Calculated properties

Task: estimate the r²SCAN+rVV10 result for AlBr$_3$La$_2$Nd (space group P4/mmm, tetragonal).
Answer: average volume per atom 32.4 A^3/atom

Q: What does r²SCAN give for Ti4W8Au3 (space group I4mm)?
A: The average volume per atom is 16.1 A^3/atom.

Q: What does r²SCAN+rVV10 give for AgCu$_2$TaTe$_4$ (space group P$\bar{4}$2m, tetragonal)?
A: The average volume per atom is 27.6 A^3/atom.

Task: estimate the r²SCAN result for BaI$_3$Tl (space group Cmcm, orthorhombic).
Answer: average volume per atom 47.6 A^3/atom